DFT results

Compound, Space group, System, Theory, Remark, Result
Sn₂PtS₆, -, "neutral S-site vacancy (VS) (next to 1 Pt and 2 Sn) in a sheet, supercell of 27 atoms", DFT (r2SCAN), doubtful, ionization energy 5.84 eV
VFePt₂(100) surface, "Pmmn, orthorhombic", film thickness 4.3 Å, DFT (r2SCAN), doubtful, WF 4.87 eV
AgSbSe, Pnma, "(010) surface, 8.6 Å film", r²SCAN+rVV10+SOC, doubtful: it includes the strain energy of another functional's geometry, surface energy per unit area 0.45 J/m^2
MgRh₄In₃, "I4/mmm, tetragonal", -, vdW-DF-cx, -, N(E) within ~0.4 eV of EF 0.271 states/eV per atom